Simulation summary

Task: estimate the RPBE result for P substituting for Al at the Σ9 (221)[1-10] symmetric tilt grain boundary in CsCl-type RuAl (one solute atom per 0.80 nm²) (remark: not checked against measurements).
Answer: E_seg at the most stable segregation site, relative to a substitutional site in bulk RuAl (negative if bound) -0.62 eV